## oxygen monovacancy in the near-interface region of nitrogen-incorporated SiO2 on the 4H-SiC polar faces, 5.6 Å into the amorphous SiO2 from interface 1, the Si face, (0001), of 4H-SiC against nitrided SiO2, total charge 0, reaction: Si-Si + HF → Si-F + H-Si
DFT (r2SCAN) results
remark: one path at one site in one model; may include a change elsewhere in the stack; the climb out of an intermediate well exceeds this barrier; more than one step, with one saddle converged; not checked against measurements
activation energy of the forward reaction: 1.44 eV